CaAg2HgCl6 [R3] / r²SCAN+rVV10 shifted to the HSE06 gap / n(0) 1.92 / high-frequency dielectric constant ε∞ 3.67 / index of refraction n for 589 nm light 1.97 / birefringence Δn at long wavelengths 0.029 / birefringence at 589 nm 0.033 / Abbe no. 21